DFT (r2SCAN) gives ordered Hg0.2Zn0.8S0.6Se0.4 (space group R3m) an electron effective mass of 0.13 m0.

WC predicts that NaRa2O6Br (space group Fm-3m) has an electron effective mass of 0.41 m0.

DFT (LDA) predicts that InAl3P2Sb2 (space group Cm) (remark: doubtful) has an electron effective mass of 0.28 m0.

DFT (r2SCAN) gives LiCu2VSe3S (space group Cm) (remark: doubtful) an electron effective mass of 2.74 m0.

DFT-PBEsol gives Li2PbCl4 (space group C2/m) an electron effective mass of 0.58 m0.

r2SCAN+SOC gives Ag3Cl2At (space group Imm2) an electron effective mass of 0.20 m0.

SOGGA11 predicts that Sn2TaNbO7 (space group Cm) has an electron effective mass of 1.20 m0.

WC gives Ba6Se3TeS2 (space group C2/m) (remark: doubtful) an electron effective mass of 0.37 m0.

DFT (r2SCAN) gives SrPb5Se6 (space group C2/m) an electron effective mass of 0.20 m0.

MGGAC predicts that Rb2CdGeSe4 (space group I-42m) has an electron effective mass of 0.55 m0.

BEEF-vdW predicts that CsAuZnTeSe (space group C2/m) has an electron effective mass of 0.28 m0.

vdW-DF2 gives CsInS2 (space group R-3m) an electron effective mass of 0.19 m0.

SCAN+rVV10 predicts that CaAg2S2 (space group P-3m1) has an electron effective mass of 0.20 m0.

SCAN+rVV10 predicts that CdZn3Se2Te2 (space group R3m) has an electron effective mass of 0.09 m0.

DFT (r2SCAN) predicts that LiScNiPb (space group F-43m) has an electron effective mass of 1.07 m0.

DFT (r2SCAN) predicts that CaAl2SeTe3 (space group P1) has an electron effective mass of 0.67 m0.

DFT-PBEsol predicts that Rb2HgTe (space group Fm-3m) (remark: doubtful) has an electron effective mass of 0.37 m0.

DFT (r2SCAN) gives LiSb3O4Cl2 (space group Amm2) an electron effective mass of 0.57 m0.

DFT (LDA) gives HfAuAl (space group F-43m) an electron effective mass of 0.32 m0.

r2SCAN+D3(BJ)-ATM predicts that ordered Mg0.5Cd0.25Zn0.25O (space group P-42m) has an electron effective mass of 0.27 m0.

DFT (r2SCAN) gives SbAsO4 (space group I41/a) an electron effective mass of 0.56 m0.

DFT (r2SCAN) predicts that Cs2PbZn2O4 (space group C2/m) has an electron effective mass of 0.92 m0.

MGGAC predicts that LiAgCl2 (space group P-4m2) has an electron effective mass of 0.45 m0.

DFT-PBEsol gives Cs2RbNbSe3Te (space group Cm) an electron effective mass of 1.15 m0.

SOGGA11 gives ordered Cd0.75Hg0.25Se0.5S0.25Te0.25 (space group Cm) an electron effective mass of 0.14 m0.

DFT (LDA) predicts that BaSr3Mg2Sb2As2 (space group Cm) has an electron effective mass of 0.33 m0.

DFT-PBEsol predicts that LuTiNO2 (space group I212121) has an electron effective mass of 0.70 m0.

vdW-DF-cx predicts that Zr2Sn2PtS10 (space group P-3m1) has an electron effective mass of 0.55 m0.

DFT (r2SCAN) gives LaY3In4S12 (space group Pm) an electron effective mass of 0.78 m0.

TASK predicts that ScAg3As2O8 (space group C2/m) has an electron effective mass of 0.43 m0.

DFT-PBEsol predicts that MgZnGeSe4 (space group I-4) has an electron effective mass of 0.22 m0.

DFT-PBEsol gives Cs3RbN6Cl2 (space group P4) an electron effective mass of 0.79 m0.